Simulation summary

Task: estimate the r²SCAN molecular dynamics result for the recoil ejection of Hf from the surface of hydroxylated monoclinic HfO₂(1̄11) (2.3 terminal and 2.3 bridging OH per nm²) with OH replaced by Cl at 0.8 per nm² (kick along the outward normal to the Hf atom, which has 6 Hf-O and 1 Hf-Cl bonds to the surface and lies 1.91 Å below the highest atom, 1.31 nm² cell at 0 K, one trajectory after a recoil of 23.75 eV, the departing fragment being the kicked atoms with any ligands that hung on them, less any that have broken away).
Answer: rise of the departing fragment (at 10.3 fs) 0.51 Å, rise of the departing fragment (at 20.8 fs) 1.00 Å, rise of the departing fragment (at 32.8 fs) 1.51 Å, rise of the departing fragment (at 46.3 fs) 2.00 Å, rise of the departing fragment (at 64.3 fs) 2.53 Å and rise of the departing fragment (at 86.8 fs) 3.00 Å

Q: What does transition-state theory on RPBE//r²SCAN+rVV10 give for the reaction O-H* + BCl3 + NMe3 → O-BCl2* + NMe3·HCl (first ligand exchange) on α-cristobalite SiO₂(101) surface with 4.9 single silanol groups/nm² (simulation cell of area 1.63 nm²) (remark: r2SCAN+rVV10 missed its lab check on barriers; a higher saddle may lie on the way; other bonds change too)?
A: The log10 of the rate constant of crossing the barrier in s⁻¹ (from the adsorbed state, 100 °C) is 7.2, the log10 of the rate constant of crossing the barrier in s⁻¹ (from the adsorbed state, 200 °C) is 8.7, the log10 of the rate constant of crossing the barrier in s⁻¹ (from the adsorbed state, 300 °C) is 9.7 and the log10 of the rate constant of crossing the barrier in s⁻¹ (from the adsorbed state, 400 °C) is 10.4.